Simulation summary

When YLuV2O8 (I-4m2) is calculated with MS0, the volume is 13.1 Å³ per atom.
We ran r2SCAN on lithium tetrathiophosphate (Li3PS4) (I-42m) and found that its volume is 19.5 Å³ per atom.
We ran r2SCAN on Ag3NbSe4 (P-43m) and found that its lowest optical phonon at the zone centre (negative if imaginary) is 38.16 cm⁻¹, its mean lattice thermal conductivity at 300 K is 1.968 W/(m K) and its mean lattice thermal conductivity at 300 K with a single isotope of each element is 1.975 W/(m K).
When Ag3Zr6TiHf2 (Cmmm) (-1.5% biaxial strain in the (001) plane) is calculated with MS-PBEl, the density of states within about 0.4 eV of the Fermi level is 0.851 states/eV per atom.